Formula & Case & Functional & Remark & Ga 2p3/2 XPS binding energy referred to the vacuum level of the surface before adsorption and calibrated to a single measured peak [eV] \\
\hline
β-Si$_{3}$N$_{4}$(0001) (6.0 NH$_{2}$/nm², 6.0 NH/nm²) & Ga atom (in C2H7GaN; bonded to N and C, and to 2 N of the surface) of the adsorbed product of the step N-GaEt2* + NH3 → N-GaEt(NH2)* + C2H6 (earlier: GaEt3 binds at N-H and loses Et as C2H6), coverage 0.67 per nm² & PBEsol ΔSCF on r2SCAN+rVV10 geometries & its lab check passed, but had no case like this; its calibration, in a metal, may not carry over; the product may have lower forms & 1120.54 \\